Computed values

## monoclinic RbCaZnBr5 [No. 15]
r2SCAN+rVV10 results
hole effective mass along [101]: 1.6 mₑ
hole eff. mass (b direction): 4.2 mₑ
hole mass 6° off [10−1]: 4.7 mₑ

## CsRbC2 [Pnma]
r2SCAN meta-GGA results
hole eff. mass (b direction): 1.9 mₑ
hole effective mass along a: 4.3 mₑ
hole eff. mass (c direction): 16 mₑ

## Magnéli phase V3O5 [No. 13]
r2SCAN+U results
hole eff. mass (b direction): 2.3 mₑ
m_h* (18° from a): 3.7 mₑ
effective hole mass along a direction tilted 18° from the normal to the a–b plane: 4.6 mₑ

## Ba2Pb3O8 [C2/m]
r2SCAN meta-GGA results
hole eff. mass (b direction): 1.5 mₑ
hole eff. mass (c direction): 3.5 mₑ
m_h* normal to the bc plane: 38 mₑ

## monoclinic Gd3SbO3 [No. 12]
r2SCAN meta-GGA results
hole eff. mass (b direction): 0.13 mₑ
hole mass 8° off [101]: 4.0 mₑ
hole effective mass along [10−1]: 7.3 mₑ

## CsTiBr3 [C2/m]
r2SCAN+U+rVV10 results
hole effective mass along a: 6.3 mₑ
hole eff. mass (b direction): 19 mₑ

## rhombohedral TlHoTe2 [No. 166]
r2SCAN+rVV10 results
basal-plane hole effective mass: 0.27 mₑ
hole eff. mass (c direction): 0.15 mₑ

## tetragonal Tl4InCl5 [No. 79]
r2SCAN+rVV10 results
basal-plane hole effective mass: 1.9 mₑ
hole eff. mass (c direction): 1.0 mₑ

## chalcopyrite-type CuPN2
r2SCAN meta-GGA results
basal-plane hole effective mass: 3.1 mₑ
hole eff. mass (c direction): 6.0 mₑ

## orthorhombic RbNb3O8 [No. 59]
r2SCAN meta-GGA results
hole effective mass along a: 3.2 mₑ
hole eff. mass (b direction): 11 mₑ

## tetragonal RbNaTa2O6 [No. 123]
r2SCAN meta-GGA results
basal-plane hole effective mass: 2.0 mₑ
hole eff. mass (c direction): 2.2 mₑ

## triclinic C10H9ClN2O6 [No. 2]
r2SCAN+rVV10 results
hole effective mass along a: 1.8 mₑ

## triclinic C18H36La2O18S6 [No. 2]
r2SCAN+rVV10 results
effective hole mass along a direction 11 degrees from the crystallographic b axis: 4.0 mₑ
hole effective mass at 19° from the normal to the bc plane: 24 mₑ

## C14H18N2OS [P-1]
r2SCAN+rVV10 results
hole mass 2° off [1−10]: 4.0 mₑ
hole mass 16° off [01−1]: 7.2 mₑ
hole mass 9° off [111]: 34 mₑ

## trigonal NaPuCl6 [No. 162]
r2SCAN+rVV10 results
basal-plane hole effective mass: 13 mₑ
hole eff. mass (c direction): 9.4 mₑ

## triclinic Na3Ni5O10 [No. 2]
r2SCAN+U results
hole mass 24° off [110]: 15 mₑ
hole mass 10° off [1−1−1]: 36 mₑ

## monoclinic K3Na3CrBr8 [No. 12]
r2SCAN+U+rVV10 results
m_h* (5° from a): 4.0 mₑ
hole eff. mass (b direction): 12 mₑ
effective hole mass along a direction tilted 5° from the normal to the a–b plane: 21 mₑ

## triclinic AgBi3O2(PO4)2 [No. 1]
r2SCAN meta-GGA results
hole mass 2° off the c-axis: 1.2 mₑ
m_h* (8° from b*): 5.4 mₑ
hole effective mass at 8° from the normal to the bc plane: 19 mₑ

## rhombohedral Li2PaSbO6 [No. 148]
r2SCAN meta-GGA results
basal-plane hole effective mass: 1.7 mₑ
hole eff. mass (c direction): 0.96 mₑ

## Na3Mn2SbS6 [C2/m]
r2SCAN meta-GGA results
hole effective mass along [101]: 1.2 mₑ
hole eff. mass (b direction): 1.2 mₑ
hole mass 3° off [10−1]: 6.9 mₑ

## orthorhombic Pr2NCl3 [No. 72]
r2SCAN meta-GGA results
hole eff. mass (c direction): 1.8 mₑ
hole effective mass along a: 4.8 mₑ
hole eff. mass (b direction): 5.9 mₑ

## tetragonal Li2YbVF8 [No. 82]
r2SCAN+U results
basal-plane hole effective mass: 15 mₑ

## trigonal Ba3CaSn2O6 [No. 164]
r2SCAN meta-GGA results
basal-plane hole effective mass: 0.71 mₑ
hole eff. mass (c direction): 2.0 mₑ

## tetragonal Li2PdF6 [No. 136]
r2SCAN meta-GGA results
basal-plane hole effective mass: 5.1 mₑ